| Crystal | Symmetry | System | Theory | Result |
|---|---|---|---|---|
| MgMoTeO6 | P21212 | electrons | r²SCAN+SOC | Seebeck coefficient α for a doping density of 1e+18/cm³ at 600 K -742 μV/K; Seebeck coefficient α for a doping density of 1e+19/cm³ at 600 K -544 μV/K; Seebeck coefficient α for a doping density of 1e+20/cm³ at 600 K -347 μV/K; Seebeck coefficient α for a doping density of 1e+21/cm³ at 600 K -161 μV/K |
| Ga2Al2Sb2O9 | Pbam, No. 55 | - | DFT-r2SCAN | formation enthalpy -2.28 eV/atom |
| phi-Mn3Al10 | - | 600 K | DFT-r2SCAN | 3rd-order/2nd-order force ratio in percent for thermal displacements with classical statistics 21; Γ_4ph as a percentage of Γ_total for heat-carrying phonons 10; percent of lattice heat conduction due to interband phonon tunneling 16 |
| scheelite LuNbO4 | I41/a | holes | HSE06+SOC | Seebeck coefficient α for a doping density of 1e+18/cm³ at room temperature 717 μV/K; Seebeck coefficient α for a doping density of 1e+19/cm³ at room temperature 519 μV/K; Seebeck coefficient α for a doping density of 1e+20/cm³ at room temperature 326 μV/K; Seebeck coefficient α for a doping density of 1e+21/cm³ at room temperature 156 μV/K |